Zr-Ni-Cu compound Zr2NiCu in P21/m, (0 0 1) face, 11.9 Å thin film by r2SCAN -> work function φ 3.0 eV
PtSnNb2S8 in Pm, sheet, 1 layer by r²SCAN+rVV10 -> work function φ 6.0 eV
Zr2PdAl in P4/mmm by LDA (remark: doubtful: it includes the strain energy of another functional's geometry) -> enthalpy of formation -0.6 eV atom⁻¹
potassium lithium zinc telluride KLiZnTe2 in I-4m2, neutral K vacancy defect, 25-atom host supercell, chemical potentials taken from the elemental phases by PBEsol -> formation enthalpy 2.7 eV
Ta-V-Pt compound TaVPt6 in P4/mmm, neutral vanadium antisite on the Ta site, supercell of 32 atoms by r2SCAN (remark: doubtful) -> total magnetic moment per cell 9.18 μ_B
Ca-Ir-Pd-Ga compound Ca2IrPd3Ga4 in P-4m2, neutral interstitial Ir, 30-atom host supercell, chemical potentials taken from the elemental phases by BEEF-vdW (remark: doubtful: it includes the strain energy of another functional's geometry) -> formation enthalpy 1.3 eV
Rh-Ni-Zn-In compound Rh4NiZnIn2 in P4/mmm, substitutional Au on the Zn site, on 1 of 4 sublattice sites by r2SCAN -> cell length a 4.385 Å, lattice parameter c 6.191 Å, ⟨d⟩ from the doped site to its 8 NNs 2.755 Å, volume change per atom 1.090 %
lanthanum palladium gallium germanide La3PdGa3Ge2 in P-62m, (10-10) face, 18.8 Å thin film by HSE06 -> average DOS within approximately ±0.2 eV of the Fermi level 0.367 states/eV per atom
Zr3CoPtNiAl3 in P3, neutral Zr-on-Al antisite, 27-atom cell, from the pure elements by PBEsol -> formation enthalpy 1.6 eV
Cu2In2TeS3 in C2 by PBEsol -> volume 23 A^3/atom
molybdenum tungsten indium oxide MoWIn2O8 in P-1 by r²SCAN-L -> total magnetic moment per atom 0.2 μB per atom
Ca-Pd-Bi compound CaPd6Bi in P4/mmm, substitutional Eu on the Ca site, on 1 of 4 sublattice sites by HSE06 -> ΔE_sub 0.3 eV
Ir3Pt in R-3m by PBEsol -> average DOS within approximately ±0.2 eV of the Fermi level 1.081 states/eV per atom, mean Fermi velocity ⟨vF⟩ 5.281 10⁵ m/s
Ge3N4 in P31c, substitutional Na on the Ge site (site 2 of 2), on 1 of 12 sublattice sites by HSE06 -> cell length a 8.418 Å, lattice parameter c 5.925 Å, ⟨d⟩ from the doped site to its 4 NNs 2.146 Å, volume change per atom 4.038 %
Zr2NbPd in P4/mmm, neutral Nb-on-Pd antisite, 32-atom cell by SOGGA -> average DOS within approximately ±0.4 eV of the Fermi level 1.027 states/eV per atom
potassium sodium vanadium oxide KNa2VO4 in I-42m, (1 0 0) face, 8.6 Å thin film by HSE03 -> calculated bandgap energy 4.6 eV
Pb4S3Se in Fmm2, neutral Pb interstitial, 32-atom cell by N12 -> calculated gap between the highest occupied and lowest unoccupied levels 0.064 eV
hafnium niobium nickel germanide HfNbNiGe2 in C2/m, substitutional W on the Hf site, on 1 of 6 sublattice sites by r2SCAN -> ΔE_sub 2.6 eV
Fe in R-3m, (0001) face, 13.5 Å thin film by r2SCAN -> work function φ 5.2 eV [experimental value: Fe (phase not stated): work function 4.5 eV (value at 0 K)]
Zr-Ta-Ni compound ZrTaNi4 in F-43m by PBEsol+DMFT -> largest persistent d-electron local moment in the paramagnet 0.075 μ_B, instantaneous d-shell moment (maximum over sites) 1.055 μ_B, effective mass enhancement 1.211
yttrium zirconium arsenide YZrAs in P4/nmm by r2SCAN -> enthalpy of formation -1.2 eV atom⁻¹
ZrCuGeAs in P4/nmm, (1 0 0) face, 3.7 Å thin film by optPBE-vdW -> calculated bandgap energy 0.0 eV
Cd2Hg2Zn4Se7S in Pm by Stillinger-Weber (force field) -> modulus of rigidity (Hill average) 27.67 GPa, polycrystalline Young's modulus (Hill) 72.28 GPa, maximum zone-centre phonon frequency ω_max of the modelled cell 414.3 cm⁻¹, enthalpy of mixing ΔH_mix from the R3m end members CdHgZn2S4 and CdHgZn2Se4 1.910 meV/atom, isotropic Poisson ratio (VRH) 0.306, polycrystalline longitudinal sound velocity 4.012 km s⁻¹
Mo-Co-Al compound Mo3Co3Al2 in R32, (10-10) face, 10.0 Å thin film by MACE-MPA-0 (machine-learned potential) -> E_surf 2.2 J/m^2
magnesium rhodium palladium boride MgRh2PdB in P4/mmm, neutral Mg antisite on the Rh site, 30-atom host supercell, chemical potentials taken from the elemental phases by r2SCAN -> formation enthalpy -0.5 eV
silver vanadium oxide AgVO3 in P1, substitutional Au on the Ag site (site 2 of 4), on 1 of 8 sublattice sites by r2SCAN -> cell length a 3.557 Å, b-axis length 8.010 Å, lattice parameter c 9.568 Å, ⟨d⟩ from the doped site to its 5 NNs 2.505 Å, volume change per atom 1.877 %
Pd-Au-Sn compound Pd3AuSn in C2/c by r2SCAN -> average DOS within approximately ±0.2 eV of the Fermi level 0.393 states/eV per atom
magnesium lanthanum nitride MgLa2N2 in I4/mmm by r²SCAN+SOC -> average DOS within approximately ±0.2 eV of the Fermi level 0.339 states/eV per atom
titanium phosphide Ti4P3 in I-43d, neutral Ti vacancy defect, supercell of 28 atoms by LDA -> average DOS within approximately ±0.4 eV of the Fermi level 0.653 states/eV per atom
Cr-Cu compound CrCu8 in I4/mmm, (1 1 0) face, 10.8 Å thin film by PBEsol -> work function φ 4.6 eV
Mg-Sc-Al compound MgSc2Al9 in P4/mmm, substitutional Hf on the Sc site, on 1 of 8 sublattice sites by SevenNet-0 (machine-learned potential) -> ΔE_sub 0.1 eV
Ir-Co-Ni-Al compound IrCoNi2Al4 in I4mm, neutral Al antisite on the Ir site, supercell of 32 atoms by r2SCAN -> average DOS within approximately ±0.4 eV of the Fermi level 0.459 states/eV per atom